First-principles data

r2SCAN+U+rVV10 run on Cu(NO3)2 [I41/a] finished: density = 2.37 g/cm³, energy above competing phases = 41 meV/atom
GGA-PBEsol run on pyrochlore iridate Nd2Ir2O7 finished: density = 9.44 g/cm³, energy above competing phases = -1 meV/atom, states at Fermi level = 0.54 per eV per atom
r²SCAN run on ThLa3O5N [P21/m, #11] finished: density = 7.48 g/cm³, cohesive energy = 7.06 eV/atom
r²SCAN run on SnSr2SiN4 [P21, #4] finished: density = 5.27 g/cm³, energy above competing phases = 48 meV/atom, cohesive energy = 4.73 eV/atom
r²SCAN run on Ca3Pt2 intermetallic [P4/mbm, #127] finished: density = 6.96 g/cm³, energy above competing phases = 38 meV/atom, cohesive energy = 4.39 eV/atom, states at Fermi level = 0.18 per eV per atom
r2SCAN+rVV10 run on ZnPo [F-43m] finished: density = 7.33 g/cm³, energy above competing phases = -260 meV/atom, cohesive energy = 2.34 eV/atom [measured: density = 7.2 g/cm³ (sphalerite)]
r2SCAN+rVV10 run on Ge31TcTe8Se24 [R3m, #160] finished: density = 5.63 g/cm³, energy above competing phases = 102 meV/atom, cohesive energy = 3.51 eV/atom, states at Fermi level = 0.00 per eV per atom
r2SCAN+rVV10 run on BiCuI4 (bismuth copper iodide) [P4122, #91] finished: density = 5.82 g/cm³, energy above competing phases = 41 meV/atom, cohesive energy = 2.45 eV/atom
r2SCAN+rVV10 run on CoTe3 (cobalt telluride) [Im-3, #204] finished: density = 7.01 g/cm³, energy above competing phases = 137 meV/atom, cohesive energy = 3.13 eV/atom, states at Fermi level = 0.19 per eV per atom
r2SCAN+rVV10 run on SrLaSbS4 [Pnma] finished: density = 4.52 g/cm³, energy above competing phases = 13 meV/atom, cohesive energy = 4.78 eV/atom
r²SCAN run on hexagonal samarium oxide [P-3m1, #164] finished: density = 7.89 g/cm³, energy above competing phases = 18 meV/atom [measured: Sm2O3 (monoclinic, C2/m): density = 7.43 g/cm³]
r²SCAN run on V6O7 (vanadium oxide) [R-3, #148] finished: density = 5.32 g/cm³, cohesive energy = 6.11 eV/atom
r²SCAN run on Al18Zn7Mo9MgGe [P1, #1] finished: density = 5.96 g/cm³, energy above competing phases = 35 meV/atom, cohesive energy = 3.92 eV/atom, states at Fermi level = 0.16 per eV per atom
r²SCAN run on Tm15Co20Ni13 [F-43m] finished: density = 10.65 g/cm³, energy above competing phases = 42 meV/atom, states at Fermi level = 0.71 per eV per atom
r²SCAN run on La2Te3O12 [P-3m1, #164] finished: density = 4.92 g/cm³, energy above competing phases = -10 meV/atom, cohesive energy = 4.77 eV/atom
GGA-PBEsol run on Sn4Sc14B18N3 [P-3m1, #164] finished: density = 4.75 g/cm³, energy above competing phases = 28 meV/atom, states at Fermi level = 0.30 per eV per atom
r2SCAN+rVV10 run on Mo15Sn2Bi2 intermetallic [P4/mmm, #123] finished: density = 9.96 g/cm³, energy above competing phases = 22 meV/atom, cohesive energy = 5.35 eV/atom, states at Fermi level = 0.51 per eV per atom
r²SCAN run on YNiSi3 (yttrium nickel silicide) [Cmmm, #65] finished: density = 4.74 g/cm³, energy above competing phases = -12 meV/atom, cohesive energy = 5.26 eV/atom, states at Fermi level = 0.24 per eV per atom
r²SCAN run on Mn8Ge2B3 [Pmmn, #59] finished: density = 6.83 g/cm³, energy above competing phases = 47 meV/atom, cohesive energy = 4.27 eV/atom, states at Fermi level = 0.32 per eV per atom
r2SCAN+rVV10 run on WNa5SbSe8 [C2, #5] finished: density = 4.24 g/cm³, energy above competing phases = 36 meV/atom, cohesive energy = 3.38 eV/atom
r²SCAN run on rhombohedral perovskite potassium niobate finished: density = 4.60 g/cm³, energy above competing phases = -65 meV/atom, cohesive energy = 5.92 eV/atom [measured: KNbO3 (Amm2): density = 4.59 g/cm³ (298 K)]
r²SCAN run on PbO [Cmcm] finished: density = 7.49 g/cm³, energy above competing phases = 21 meV/atom, cohesive energy = 4.03 eV/atom [measured: PbO (phase not stated): cohesive energy = 661.5 kJ/mol, or 3.428 eV per atom (standard enthalpy of atomisation at 298 K); PbO (α, P4/nmm): density = 9.13 g/cm³]
r2SCAN+rVV10 run on SnKRbCsBS5 [P-1, #2] finished: density = 3.15 g/cm³, energy above competing phases = 17 meV/atom, cohesive energy = 3.84 eV/atom
r2SCAN+rVV10 run on Ga18In17MnAs35Te [Pm, #6] finished: density = 5.48 g/cm³, energy above competing phases = 31 meV/atom, cohesive energy = 3.33 eV/atom, states at Fermi level = 0.00 per eV per atom